Calculated properties

formula; symmetry; case; method; remark; electron affinity (EA) [eV]; experimental value
HfSn2Se6; R-3; sheet, 1 layer; r²SCAN; -; 5.68; -
CaZrO3; R3c; (11-20) surface, 11.3 Å film; WC; -; 2.06; -
Hf3S2SeTe3; R3, no. 146; sheet, number of layers: 2; r2SCAN+D3(BJ); -; 4.69; -
GeO2; Pnma; (001) surface, 12.2 Å film; r²SCAN; -; 6.44; -
(100) ordered Cd0.25Hg0.5Zn0.25S surface; I-42m, no. 121; 14.3 Å thick; PBEsol; -; 5.59; -
cesium gold carbide (CsAuC2); P4/mmm, no. 123; (110) slab, 10.0 Å thick; PBEsol; -; 2.86; -
lithium barium silver phosphide (LiBa2AgP2); P-6m2, no. 187; (11-20) slab, 11.1 Å thick; HSE06; -; 2.36; -
(001) ordered Si0.5Sn0.5 surface; Fmmm, no. 69; 16.4 Å thick hydrogen-passivated film; HSE06; -; 3.94; -
SiTe; Cmc21; sheet, 2 layers; rev-vdW-DF2; -; 4.18; -
(101) ScCuOS surface; P4/nmm, no. 129; 9.9 Å thick; HSE06; -; 2.84; -
lead cadmium sulfide (PbCd3S4); Cm, no. 8; (010) slab, 8.4 Å thick; PBEsol; -; 3.74; -
potassium tin telluride (K2Sn3Te5); C2/m, no. 12; (100) slab, 6.8 Å thick; r²SCAN; -; 3.34; -
Zr3Se4Te2; -; sheet; HSE06; -; 4.88; -
(100) Na2CdSiSe4 surface; I-4, no. 82; 10.0 Å thick; PBEsol; -; 3.50; -
(100) ordered GaAs0.6Sb0.4 surface; I-4m2, no. 119; 4.1 Å thick; MS-PBEl; -; 3.81; -
(11-20) PbSnSSe surface; R3m, no. 160; 10.5 Å thick; r²SCAN; doubtful: the cells may differ in a second way, such as a distortion that only some of them made, so their differences needn't come from the stated change; 3.74; -
(001) KNO2 surface; P2_1/c, no. 14; 16.8 Å thick; PBEsol; -; 2.72; -
WMoS4; Pc; sheet, 1 layer; MS-PBEl; -; 3.91; -
Mo3S2Se4; -; neutral V(Mo) center (next to 1 S and 5 Se) in a sheet, periodic cell with 27 atoms; LDA; doubtful; 4.90; -
(11-20) ordered AlP0.5As0.5 surface; P-6m2, no. 187; 9.1 Å thick; LDA; -; 4.28; -
magnesium mercury telluride (MgHg2Te3); Imm2, no. 44; (010) slab, 6.9 Å thick; HLE16; -; 5.02; -
alpha-V2O5; Pmmn; (100) surface, 8.8 Å film; SG4; -; 5.57; V2O5 (Pmmn): electron affinity 6.46 eV
SnHfSe3; P21/m; sheet, 1 layer; r2SCAN+rVV10; -; 4.77; -
TiGeTe6; C2/m, no. 12; sheet, number of layers: 2; rev-vdW-DF2; -; 4.59; -